DFT results

Th5AsS4 (Immm, orthorhombic) by r2SCAN => wavelength of the dip in R(λ) 410 nm, R at the reflectance dip 14 %
SnTiSe2 (P63/mmc, hexagonal) by r2SCAN => wavelength of the dip in R(λ) 420 nm, R at the reflectance dip 30 %